{"formula": "Si(111), with one Cl on each top Si atom", "case": "etch step (*Si)2SiCl2 + H(g) → (*Si)SiHCl2 + *Si• (H• breaking the Si-Si back bond; once the site has reacted with 1 Cl2), 1.15 nm² cell", "xc": "rev-vdW-DF2//r2SCAN+rVV10", "remark": "r2SCAN+rVV10 missed its lab check on barriers; an adsorbed atom starts beneath the surface; includes the strain of a crowded layer; its electronic state is in doubt; semilocal DFT tends to lower or remove radicals' barriers; the path was followed in a higher electronic state", "energy barrier for the back reaction [eV]": 2.63}
{"formula": "InGaZnO₄ (amorphous, surface OH: 6.9 nm⁻²)", "case": "band of the twist of SiH2 bonded to two O (mixed with the torsion of OH bonded to Si; one mode per cell) at the reacting site after the step O-SiH2(NEt2)* + H2O → O-SiH2(OH)* + HNEt2 (earlier: SiH2(NEt2)2 binds at O-H and loses NEt2 as HNEt2), 1.2 nm² cell", "xc": "PBEsol", "remark": "not checked against measurements; one small patch, and a learned potential made the glass; the product may have lower forms", "infrared intensity I⊥ (per cell, field perpendicular to the surface plane) [km/mol]": 11}
{"formula": "interstitial molecular O₂ in amorphous indium zinc oxide (In:Zn = 1:1)", "xc": "HISS", "remark": "a learned potential made the glass; not checked against measurements, and a related check on crystals missed", "σ[ε(0/-2)] across void-adjacent sites [eV]": 0.25, "σ[ε(0/-1)] across void-adjacent sites [eV]": 0.38}
{"formula": "fluorinated MgO(111) with a bridging-F density of 13.1 nm⁻² and a HF coverage of 2.2 nm⁻²", "case": "removal of one surface atom as MgF2(g), 0.92 nm² cell", "xc": "r2SCAN+rVV10", "remark": "not checked against measurements; an upper bound", "ΔE_removal at the most favorable site found, with any ligands drawn from the surface [eV]": 5.00}
{"formula": "hydroxylated (101) face of α-cristobalite (SiO₂) bearing 4.9 Q³ silanols per nm²", "case": "etch step (*O)3SiF + HF(g) → (*O)2SiF2 + *OH (HF breaking the Si-O back bond; biaxially strained by -2%), 1.57 nm² cell", "xc": "r2SCAN+rVV10", "μ⊥(products adsorbed) − μ⊥(initial surface) per cell, positive toward the vacuum [e Å]": -0.13}
{"formula": "wurtzite AlN", "sg": "P63mc", "case": "Na on Al's site, charge +1, spin 3/2, about C3v symmetry, nucleus: Na with 4 N at 2.19 to 2.22 Å, part of the defect, 2.19 Å from the atom with the most spin", "xc": "DD-PBE0 on HSE06 geometries", "²³Na nuclear quadrupole coupling constant [MHz]": -2.14, "Voronoi spin population of the atom [electrons]": 0.077}
{"formula": "monoclinic hafnium oxide", "case": "Nb-for-Hf substitution next to H at an interstitial site, charge -1, spin 1/2, about C1 symmetry, nucleus: Nb with 1 H at 1.76 Å and 7 O at 2.08 to 2.32 Å, part of the defect and with the most spin", "xc": "DD-PBE0 on HSE06 geometries", "Voronoi spin population of the atom [electrons]": 0.787}
{"formula": "PH adsorbed on Rh(100)", "xc": "optB88-vdW//rev-vdW-DF2", "remark": "the same calculation in rev-vdW-DF2 missed its lab check", "formation energy ΔEf with respect to gaseous PH₃ and H₂ [eV]": -2.95}